Calculated properties

compound & case & method & remark & result \\
\hline
dissociation step *CCHCCCH(C)O → *CCHCC + *CCHO on the (10$\bar{1}$5) facet of Ru & - & harmonic transition-state theory on rev-vdW-DF2 & this method missed its lab check on barriers & log10 of the forward rate coefficient in s⁻¹ at 200 °C 8.6; log10 of the forward rate coefficient in s⁻¹ at 300 °C 9.5; log10 of the forward rate coefficient in s⁻¹ at 400 °C 10.1; log10 k$_b$ (s⁻¹ per site, unit coverages) at 300 °C -1.1 \\
Mo(acac)2 + H → Mo(acac) + H(acac) (all species adsorbed on Mo(110)) & Hacac: acetylacetone (enol), acac: acetylacetonate & harmonic transition-state theory on rev-vdW-DF2 & this method missed its lab check on barriers; a lower path, on which other bonds change too, may exist; only an estimate, as no saddle converged & log10 of the site-normalized forward rate constant in s⁻¹ at unit coverages, 200 °C -21.2; log10 of the site-normalized forward rate constant in s⁻¹ at unit coverages, 300 °C -15.1; log10 of the site-normalized forward rate constant in s⁻¹ at unit coverages, 400 °C -10.9; log10 k$_b$ (s⁻¹ per site, unit coverages) at 300 °C -0.2 \\
reaction Rh(C2H4)2(acac)* + O* → Rh(CH3C(O)CHC(CH2)O)(C2H4)2* + OH* on Rh(211) & acac: acetylacetonate & harmonic transition-state theory on optB88-vdW//rev-vdW-DF2 & the same calculation in rev-vdW-DF2 missed its lab check on barriers & log10 of the site-normalized forward rate constant in s⁻¹ at unit coverages, 200 °C 3.6; log10 of the site-normalized forward rate constant in s⁻¹ at unit coverages, 300 °C 5.1; log10 of the site-normalized forward rate constant in s⁻¹ at unit coverages, 400 °C 6.2; log10 k$_b$ (s⁻¹ per site, unit coverages) at 300 °C -7.4 \\